r²SCAN with half a core hole gives an O atom (neighbours Ga at 1.89 Å (which has 5 O), Zn at 1.99 Å (4 O), In at 2.13 Å (6 O), In at 2.48 Å (6 O)) in a-InGaZnO (In:Ga:Zn = 1:3:6) (quenched structure 4, no defects, broadening of 1 eV, energy axis shifted so the ZnO peak matches experiment) (remark: not checked against measurements; a learned potential made the glass) a peak cross-section of the O K-edge absorption (1st of 3 peaks) of 0.98 Mb, a peak cross-section of the O K-edge absorption (2nd of 3 peaks) of 0.97 Mb and a peak cross-section of the O K-edge absorption (3rd of 3 peaks) of 1.16 Mb. rev-vdW-DF2 on r²SCAN+rVV10 geometries gives the reaction Si-O + HF → Si-F + H-O of one molecule with one Si-O bond in amorphous Si4O5N2 (at one 1.64 Å bond picked for a low transition state, with the attacked Si bonded to 3 O and 1 N, and the leaving O to 2 Si at an angle of 94° to the bond) (remark: the same calculation in r2SCAN+rVV10 missed its lab check on reaction energies; a learned potential made the glass) a reaction energy (from the free gas and the empty glass, negative if favourable) of -1.05 eV.